{"formula": "LaCuP", "sg": "Cmcm, orthorhombic", "xc": "BLYP", "density of states within about 0.4 eV of the Fermi energy [states/eV per atom]": 0.624}
{"formula": "Ba4ZnIn2", "sg": "I4/mmm, tetragonal", "case": "Ga_Zn, site fraction 1/4", "xc": "HSEsol", "density of states within about 0.4 eV of the Fermi energy [states/eV per atom]": 0.745}
{"formula": "TaRuP", "sg": "Pnma, orthorhombic", "case": "neutral Ru_Ta, calculated in a cell of 24 atoms", "xc": "vdW-DF", "density of states within about 0.4 eV of the Fermi energy [states/eV per atom]": 0.403}
{"formula": "RhCo4Ga5", "sg": "P4/mmm", "xc": "r2SCAN meta-GGA", "density of states within about 0.4 eV of the Fermi energy [states/eV per atom]": 0.427, "electron spin polarization in an energy window around E_F [%]": 15.32, "largest local spin magnetic moment μ_spin [Bohr magnetons]": 0.637}
{"formula": "Ru2O5", "sg": "C2/c, monoclinic", "case": "N_O (site 3 of 3), site fraction 1/20", "xc": "HSE06 hybrid DFT", "remark": "doubtful: the cell isn't fully relaxed", "density of states within about 0.4 eV of the Fermi energy [states/eV per atom]": 0.337}
{"formula": "Au8Cu4Bi", "sg": "C2/m", "case": "neutral Au vacancy (site 2 of 4), 26-atom cell", "xc": "GGA-PBEsol", "density of states within about 0.4 eV of the Fermi energy [states/eV per atom]": 0.368}
{"formula": "Zr2Ti5NiSi8", "sg": "Pm, monoclinic", "case": "neutral O_i, calculated in a cell of 32 atoms", "xc": "GGA-PBEsol", "density of states within about 0.4 eV of the Fermi energy [states/eV per atom]": 0.473}
{"formula": "TaWSi2C4", "sg": "Cm, monoclinic", "xc": "GGA-PBEsol", "density of states within about 0.4 eV of the Fermi energy [states/eV per atom]": 0.311}
{"formula": "LaYAgZn", "sg": "F-43m", "xc": "r2SCAN meta-GGA", "density of states within about 0.4 eV of the Fermi energy [states/eV per atom]": 0.895}
{"formula": "blue gold (AuIn2)", "case": "Mg_In, site fraction 1/16", "xc": "GGA-PBEsol", "remark": "doubtful", "density of states within about 0.4 eV of the Fermi energy [states/eV per atom]": 0.314}
{"formula": "Ti2MnRh2CoAl2", "sg": "P-4m2, tetragonal", "case": "Ni_Co, site fraction 1/4", "xc": "HSE06 hybrid DFT", "remark": "doubtful: the average over energy may be far from the value at the Fermi level itself, and can even change the other way", "density of states within about 0.4 eV of the Fermi energy [states/eV per atom]": 0.159}
{"formula": "Mg8MnNi15", "sg": "R-3m, rhombohedral", "xc": "MS1", "density of states within about 0.4 eV of the Fermi energy [states/eV per atom]": 0.793, "largest local spin magnetic moment μ_spin [Bohr magnetons]": 3.449}
{"formula": "In2AlSb3", "sg": "Pmmn, orthorhombic", "xc": "HSE06 hybrid DFT", "density of states within about 0.4 eV of the Fermi energy [states/eV per atom]": 0.284}
{"formula": "PdAuSn4", "sg": "P4/mmm, tetragonal", "xc": "r2SCAN meta-GGA", "density of states within about 0.4 eV of the Fermi energy [states/eV per atom]": 0.394}
{"formula": "Zr4CO", "sg": "Pnc2, orthorhombic", "case": "neutral Zr_i, calculated in a cell of 24 atoms", "xc": "HSE06 hybrid DFT", "density of states within about 0.4 eV of the Fermi energy [states/eV per atom]": 0.449}
{"formula": "Ba2Ir3O8", "sg": "C2/m, monoclinic", "case": "neutral Ir_i, calculated in a cell of 26 atoms", "xc": "DFT-LDA", "remark": "doubtful: the average over energy may be far from the value at the Fermi level itself, and can even change the other way", "density of states within about 0.4 eV of the Fermi energy [states/eV per atom]": 0.444}
{"formula": "PtInF6", "sg": "C2/m, monoclinic", "xc": "rev-vdW-DF2", "remark": "doubtful: a missing or small moment may come from starting with too little spin, or none", "density of states within about 0.4 eV of the Fermi energy [states/eV per atom]": 0.339}
{"formula": "C54-titanium disilicide", "case": "Li_Ti, x_Li = 12.5%", "xc": "r2SCAN meta-GGA", "density of states within about 0.4 eV of the Fermi energy [states/eV per atom]": 0.364}
{"formula": "Ti5Ta5Si6", "sg": "Amm2", "case": "neutral Ti-on-Ta antisite (next to 5 Si, 6 Ta and 4 Ti), 32-atom cell", "xc": "GGA-PBEsol", "density of states within about 0.4 eV of the Fermi energy [states/eV per atom]": 0.740}
{"formula": "CaAl4", "sg": "I4/mmm, tetragonal", "xc": "r2SCAN+SOC", "density of states within about 0.4 eV of the Fermi energy [states/eV per atom]": 0.302}
{"formula": "Y6Se2S3", "sg": "C2/m, monoclinic", "case": "La_Y (next to 6 S), site fraction 1/18", "xc": "GGA-PBEsol", "density of states within about 0.4 eV of the Fermi energy [states/eV per atom]": 0.599}
{"formula": "Ag3GaBi3S8", "sg": "R-3m, rhombohedral", "case": "neutral Ga_S (5-fold site), calculated in a cell of 30 atoms", "xc": "r2SCAN+D3(BJ)-ATM", "density of states within about 0.4 eV of the Fermi energy [states/eV per atom]": 0.154}
{"formula": "Pd4Ag3Cu", "sg": "C2/m, monoclinic", "case": "Cd_Pd, site fraction 1/16", "xc": "HSE06 hybrid DFT", "density of states within about 0.4 eV of the Fermi energy [states/eV per atom]": 0.294}
{"formula": "TaW2MoSe8", "sg": "P-6m2", "xc": "r2SCAN-L", "density of states within about 0.4 eV of the Fermi energy [states/eV per atom]": 0.216}